{"formula": "wurtzite-type AlN with zinc substituted on 16.7% and zirconium on 16.7% of the cation sites", "case": "(0001) film, ε_xx = ε_yy = -3%, single SQS cell (Al32Zn8Zr8N48)", "xc": "r2SCAN+rVV10", "mean Bader charge of N [e]": -2.23}